DFT results

cubic Laves phase LaMg2 (211) surface by r2SCAN → work function 3.30 eV